First-principles data

Crystal; Space group; System; Theory; Remark; net magnetization [μB/atom]
Cu2MoBr6; R-3; sheet, 1 layer; TM; -; 0.22
(101)-oriented Co3PdNi2 surface; No. 123; film thickness 9.8 Å; vdW-DF2; -; 1.16
(100)-oriented Sr2MnO3F surface; No. 129; film thickness 9.5 Å; HSE12s; not the ground state; 0.57
Rh3Ni; No. 69; -; hybrid DFT (HSE06); -; 0.55
(100)-oriented melilite-type Ba2CuGe2O7 surface; -; film thickness 8.5 Å; hybrid DFT (HSE06); -; 0.08
Fe5Co2; R-3m; -; DFT (r2SCAN); -; 2.42
Co2Ni7; P-31m; -; DFT (PBEsol); -; 0.87
(10-10)-oriented PdNi5 surface; No. 164; film thickness 11.0 Å; r2SCAN+rVV10; -; 0.70
Mn2SnS6; No. 12; freestanding sheet, 2 ML; hybrid DFT (HSE06); -; 0.67
Fr3FeF6; Fm-3m; -; hybrid DFT (HSE06); -; 0.50
RbErO2; R-3m; (11-20) surface, 3.4 Å film; MS1; -; 0.75
Cs2OsCl5Br; I4mm; (100) surface, 10.9 Å film; DFT (PBEsol); -; 0.22
WCo7Rh; No. 44; -; DFT (PBEsol); -; 0.86
SrMnNiGe2; No. 119; -; hybrid DFT (HSE06); -; 0.71
CoAlGe; No. 129; -; hybrid DFT (HSE06); -; 0.24
Ir6CoGa5; No. 71; -; DFT-LDA; -; 0.19